Calculated properties

Task: estimate the HSE result for an O vacancy with added 2 F near the interface of amorphous HfO2 on amorphous InGa3Zn2O8 (1.0 Å into the amorphous HfO2 from interface 1) (remark: one site in one model; not checked against measurements).
Answer: energy released on binding 2 free F atoms at constant charge +1 9.22 eV and energy released on binding 2 free F atoms at constant charge 0 12.90 eV

Q: What does harmonic transition-state theory on optB88-vdW//rev-vdW-DF2 give for the Cl-transfer step from adsorbed BHCl to the Ir(111) surface, BHCl* → BH* + Cl* (remark: the same calculation in rev-vdW-DF2 missed its lab check on barriers)?
A: The log10 k_f(200 °C) in s⁻¹ is 12.3, the log10 k_f(300 °C) in s⁻¹ is 12.5, the log10 k_f(400 °C) in s⁻¹ is 12.6 and the log10 of the reverse rate coefficient in s⁻¹ per surface site at 300 °C, for unit coverages of the reacting species is 7.7.

Q: What does binary-encounter-Bethe (BEB) theory on Hartree-Fock orbitals with an ωB97M-V threshold give for gaseous GeH2I (name: iodogermyl radical) (remark: not checked against measurements)?
A: The total ionisation cross section σ_ion for 10 eV electrons is 0.239 Å², the total ionisation cross section σ_ion for 12 eV electrons is 1.16 Å², the total ionisation cross section σ_ion for 15 eV electrons is 3.02 Å², the total ionisation cross section σ_ion for 20 eV electrons is 5.54 Å², the total ionisation cross section σ_ion for 30 eV electrons is 8.38 Å² and the total ionisation cross section σ_ion for 50 eV electrons is 9.83 Å².

Q: What does RPBE give for Ga diffusion in bulk fcc Au (remark: the same calculation in r2SCAN missed its lab check)?
A: The relative energy of substitutional Ga, referenced to the most stable Ga state there is 0.00 eV and the energy of substitutional Ga paired with an Au-site vacancy, relative to the lowest-energy Ga state there is 0.24 eV.

Q: What does optB88-vdW//rev-vdW-DF2 give for cleavage of CHNH* into CH* and NH* on δ-Ni2Si(100) terminated by Ni (axis convention b < a < c) (remark: the same calculation in rev-vdW-DF2 missed its lab check)?
A: The activation energy (E_a) relative to the adsorbed reactant state is 1.49 eV.

Task: estimate the r2SCAN + one-dimensional multiphonon theory with HSE06 coupling result for the N(i) defect in monoclinic gallium(III) oxide (μ_tot(q = 0) = 1 μB, μ_tot(q = -1) = 0 μB, q = 0 in a metastable atomic configuration) (remark: the carrier changes its orbital on the way; the host also self-traps holes; from an extrapolated curve; other routes probably dominate; near or past the s-wave limit, so it only shows fast capture; such values missed their lab check badly, and real capture can be far faster).
Answer: direct MPE hole capture cross section at room temperature (initial charge -1) 3.4e-14 cm²

Q: What does r2SCAN+rVV10 give for vacancy-compensated Y-doped zinc-blende Zn0.67Mg0.33O (Y on 8.33% and vacancies on 4.17% of cation sites) (σ = 0, single SQS configuration, Zn26Mg16Y4O48)?
A: The Zn effective coordination number is 4.0, the average first-shell bond length of Zn is 1.971 Å, the Mg effective coordination number is 4.0, the average first-shell bond length of Mg is 1.963 Å, the Y effective coordination number is 4.5 and the average first-shell bond length of Y is 2.197 Å.

Task: estimate the r2SCAN on r2SCAN+rVV10 geometries result for a surface Zr atom (bonded to 6 O, and to N of the adsorbate; 1.5 Å below the adsorbate-free surface's top heavy atom; one of 2 alike) beside the adsorbed product of the step O-Zr(NMe2)3* + O3 → O-Zr(NMe2)2(NMeCH2-OOOH)* (earlier: Zr(NMe2)4 binds at O-H and loses NMe2 as HNMe2) on hydroxylated monoclinic ZrO2(-111), with 4.5 bridging OH per nm² (coverage 0.75 per nm²) (remark: the product may have lower forms).
Answer: Bader effective charge of zirconium in the ground state 2.65 e, q_Bader(Zr) with the core hole (hole charge included) 2.68 e and range of initial-state Zr 3d5/2 core-level shifts among like atoms (max − min) 0.26 eV

Q: What does RPBE//r2SCAN+rVV10 give for the reaction C2H5S* + H2O → EtSH + OH* at a full inhibitor layer of ethanethiol (bound by EtSH → C2H5S* + ½ H2; 6.3 per nm²) on clean Ru(0001) (A = 1.57 nm² per cell) (remark: r2SCAN+rVV10 missed its lab check on layers' densities and losses)?
A: The energy change of reaction from isolated reactants to adsorbed products is 1.72 eV, the reaction energy including product desorption, relative to the separated reactants is 0.09 eV and the product desorption energy is -1.64 eV.

Task: estimate the r²SCAN result for F_i defect in amorphous In-Ga-Zn oxide, cation ratio In:Ga:Zn = 5:1:3 (at a site where it rests at charge -1 as a fluoride ion, with F bonded to Ga at 2.01 Å, In at 2.24 Å, Zn at 2.44 Å, Fermi level at the conduction band minimum, against ½F2) (remark: a learned potential made the glass; not checked against measurements; one site in one model).
Answer: defect formation energy E^f[X^q] for q = -1 -3.23 eV

Task: estimate the HSE06 on r2SCAN geometries result for an additional sodium atom in the amorphous Ta2O5 matrix (q = +1, E_F = E_g/2 above the VBM, average of the lowest-energy sites of all cells) (remark: not checked against measurements; a learned potential made the glass).
Answer: solution energy referenced to the isolated Na atom -4.15 eV

Q: What does r²SCAN give for an In atom (neighbours O at 2.13, 2.16, 2.17, 2.17, 2.18 and 2.20 Å; nearest metal In at 3.09 Å; 4.69 Å from the defect) at an O vacancy (charge +1; the missing O was bonded to 3 In and 1 Ga; nearest metals In at 2.0 Å, In at 2.1 Å, In at 2.4 Å, Ga at 2.4 Å and Ga at 2.9 Å) in amorphous InGaZnO4 (remark: a learned potential made the glass; this form is never the stable one in HSE06)?
A: The integrated s spin density within the atom's PAW sphere is 0.003 electrons, the on-site p spin magnetisation within the PAW radius is 0.002 electrons and the d contribution to the atomic spin moment inside the PAW sphere is 0.001 electrons.

Task: estimate the r2SCAN on r2SCAN+rVV10 geometries result for a surface Al atom (bonded to 3 N, and to N of the adsorbate; level with the adsorbate-free surface's top heavy atom; one of 2 alike) beside intact adsorbed SiMe2(NMe2)2 on clean (10-10) surface of AlN (adsorbed at an areal density of 1.08/nm²) (remark: at best metastable, as a reacted form is lower).
Answer: Bader effective charge of aluminum in the ground state 2.39 e and q_Bader(Al) with the core hole (hole charge included) 2.64 e

Task: estimate the transition-state theory on r2SCAN+rVV10 result for the reaction [C5H7O2]* + Zr(NMe2)4 → NMe2* + [C5H7O2]Zr(NMe2)3* (Zr(NMe2)4 = tetrakis(dimethylamido)zirconium) at a full inhibitor layer of acetylacetone (enol) (bound by Hacac → C5H7O2* + ½ H2; 3.4 per nm²), less one molecule per cell, on bare TiN(100) (1.78 nm² cell, gas at 10 Pa) (remark: not checked against measurements; with estimated vibrations).
Answer: activation energy for reaction out of the adsorbed state from the Arrhenius equation at 250 °C 1.16 eV, log10 of the prefactor of the reaction from the adsorbed state in s⁻¹ at 250 °C 7.4, log10 of the rate constant from the adsorbed state in s⁻¹ at 250 °C -3.7 and log10 of the forward rate per site in s⁻¹ at 250 °C, ignoring the reverse reaction -12.1

Q: What does r2SCAN+rVV10 give for polar orthorhombic (Pca21) HfO2 with uncompensated vacancies on 1.56% of the O sites ((001) film at 0% biaxial strain, Hf32O63 cell) (remark: not checked against measurements)?
A: The ε_r^S (static, mean) is 21.0, the κ along the surface normal of the film (static, fixed strain) is 21.4, the mean optical dielectric constant is 4.90, the ε_11^S (static, a = long axis) is 18.8, the static dielectric tensor component ε_22 at constant strain is 22.8 and the static k value along the polar c axis at fixed strain is 21.4.

Q: What does harmonic transition-state theory on RPBE//rev-vdW-DF2 give for the reaction HCN(a) → CN(a) + H(a) on PtSi(011), Si termination, b < a < c axis convention (remark: the saddle is mainly another motion than the bond's breaking)?
A: The log10 k_f(200 °C) in s⁻¹ is 6.0, the log10 k_f(300 °C) in s⁻¹ is 7.5, the log10 k_f(400 °C) in s⁻¹ is 8.5, the log10 of the reverse rate coefficient in s⁻¹ per surface site at 300 °C, for unit coverages of the reacting species is 0.8 and the log10 of the probability of reaction per surface impingement from the gas at 300 °C is -3.1.

Q: What does HSE give for C on O's site in HfO2 [Pca21] (charge -1, spin 1/2, on the O site with 4 Hf at a mean 2.18 Å, about C1 symmetry, nucleus: O with 4 Hf at 2.12 to 2.26 Å, 2.53 Å from the atom with the most spin) (remark: the electron may be partly the host's own)?
A: The a_iso(¹⁷O) is -33.5 MHz, the anisotropic ¹⁷O hyperfine coupling constant b (A∥ = a + 2b) is -10.3 MHz, the quadrupolar coupling constant χ of oxygen-17 is -1.11 MHz, the asymmetry of the EFG tensor is 0.87, the Voronoi atomic spin population ρ is 0.066 electrons and the PAW-sphere s spin population of the atom is 0.004 electrons.

Q: What does harmonic transition-state theory on r2SCAN+rVV10//rev-vdW-DF2 give for Al(CH3)3Cl(a) → Al(CH3)2Cl(a) + CH3(a) on the rhodium (111) surface (remark: the same calculation in rev-vdW-DF2 missed its lab check on barriers; a pose with a barely broken bond is lower; an earlier saddle may be higher; the slab's lower magnetic state isn't used)?
A: The log10 k_f(200 °C) in s⁻¹ is 11.9, the log10 k_f(300 °C) in s⁻¹ is 12.2 and the log10 k_f(400 °C) in s⁻¹ is 12.3.

Task: estimate the r2SCAN+rVV10 result for one N2 molecule in phosphosilicate glass (PSG) with P:Si = 1:8 (Si32P4O74 model) (transition state at the bottleneck of one cell, in a ring of 8 Si, 2 P and 10 O atoms, centered 2.22 Å from the nearest atom of the unperturbed glass, shortest contact N–O 2.73 Å) (remark: the glass is a bond-switching model).
Answer: atoms-in-molecules (AIM) net molecular charge -0.02 e, molecular bond distance d_mol 1.112 Å, maximum displacement magnitude among the glass matrix atoms 1.03 Å and strain energy E_strain of the host glass 0.61 eV

Q: What does r2SCAN-D4/SMD//B3LYP-D4 with no outer waters and a literature proton hydration energy give for the reaction [VO(OH)3](aq) ⇌ [VO2(OH)2]⁻(aq) + H⁺(aq) (remark: the same calculation in ωB97M-V/SMD missed its lab check; the method's mean absolute error on like measurements is 4.0 log units)?
A: The pKa value at 25 °C is 3.0.

Q: What does transition-state theory on RPBE//r2SCAN+rVV10 give for the reaction O-HfCl2(OH)* + H2O → O-HfCl(OH)2* + HCl (co-reactant's ligand exchange; following O-H* + HfCl4 → O-HfCl3* + HCl and then O-HfCl3* + H2O → O-HfCl2(OH)* + HCl; the grafted Hf is bonded to one O and one OH of the surface) on OH-terminated α-cristobalite SiO2(101), 4.9 single SiOH/nm² (A = 1.63 nm² per surface cell) (remark: r2SCAN+rVV10 missed its lab check on barriers; the products lie above the transition state)?
A: The common logarithm of the barrier-crossing frequency per free site, in s⁻¹, from the gas at 1 Torr and 100 °C is -2.8, the common logarithm of the barrier-crossing frequency per free site, in s⁻¹, from the gas at 1 Torr and 200 °C is -1.6, the common logarithm of the barrier-crossing frequency per free site, in s⁻¹, from the gas at 1 Torr and 300 °C is -0.9, the common logarithm of the barrier-crossing frequency per free site, in s⁻¹, from the gas at 1 Torr and 400 °C is -0.3, the log10 of the surface reaction rate constant in s⁻¹, starting from the adsorbed state, at 100 °C is 3.6 and the log10 of the surface reaction rate constant in s⁻¹, starting from the adsorbed state, at 200 °C is 5.8.

Q: What does r²SCAN give for H at the Σ17 (410)[001] symmetric tilt grain boundary in fcc Cu (interstitial, 1.26 solute atoms/nm²)?
A: The min. H-Cu interatomic distance, d_min is 1.77 Å, the Bader charge of the H solute is -0.29 e and the extra boundary-normal displacement of the grains compared with the clean boundary (positive = expansion) is 0.03 Å.

Task: estimate the binary-encounter-Bethe (BEB) theory on Hartree-Fock orbitals with an ωB97M-V threshold result for gaseous SnMe3(dmp) (name: (3-dimethylaminopropyl)trimethyltin) (remark: not checked against measurements).
Answer: total ionisation cross section σ_ion for 70 eV electrons 28.4 Å², total ionisation cross section σ_ion for 100 eV electrons 27.4 Å², total ionisation cross section σ_ion for 200 eV electrons 21.5 Å², total ionisation cross section σ_ion for 500 eV electrons 12.4 Å² and total ionisation cross section σ_ion for 1000 eV electrons 7.50 Å²

Q: What does r²SCAN give for an O atom (bonded to 4 In; 3.77 Å from the defect) at interstitial H (charge -1; as H on metal; nearest metals In at 1.9 Å, In at 2.0 Å, In at 2.2 Å, Zn at 2.9 Å and Ga at 3.2 Å) in amorphous indium gallium zinc oxide with an atomic ratio of In:Ga:Zn = 2:2:1 (remark: such values missed their lab check; a learned potential made the glass; usually not the lowest form at this charge)?
A: The C_Q(¹⁷O) is -2.06 MHz and the asymmetry η_Q of the quadrupole coupling tensor is 0.64.